At the SG4 level, LiAgHgSnS$_{3}$Te (P1, No. 1) shows a volume of 25 Å³/atom.
According to PBEsol+DMFT, the calcium lanthanum copper oxide CaLa$_{2}$Cu$_{2}$O$_{6}$ (I4/mmm, No. 139) has a largest lasting moment of a d shell in the paramagnet of 0.562 μB, a largest instantaneous moment of a d shell of 0.878 μB and a mass enhancement of the quasiparticles of 6.039.
According to PET-OMat-S (machine-learned potential), Pd substituting for Pt (site 1 of 3) in BaPt2P3 (P21/c) (1 in 8) has a substitution energy of 0.5 eV.
At the DFT-HSE06 level, a (0 1 0) slab of zirconium titanium silicide ZrTiSi$_{4}$ (P-1, No. 2) (film thickness 5.0 Å) shows a work function of 4.1 eV.
At the DFT-r2SCAN level, the (10-11) surface of Au7Ag6 (R-3m) (9.3 Å film) shows a work function of 4.6 eV.
According to DFT-r2SCAN, Mn substituting for Ga (3-fold site) in FeGa3 (P42/mnm) (1 in 24) (remark: doubtful) has a lattice constant a of 6.188 Å, a lattice constant c of 6.554 Å, a mean distance from the doped site to its 3 nearest neighbours of 2.511 Å and a change in volume per atom of 0.985 %.
At the DFT-r2SCAN level, a (1 0 0) slab of Sr-In-Bi compound SrIn$_{2}$Bi (Pmmn, No. 59) (film thickness 9.7 Å) shows a surface energy of 0.4 J/m2.
According to DFT-PBEsol, Ni replacing Ag in Au-Ag-In compound Au$_{3}$Ag$_{2}$In$_{3}$ (P6$_{3}$/mcm, No. 193) (1 out of 8) has a density of states within about 0.4 eV of the Fermi level of 0.308 states/eV per atom.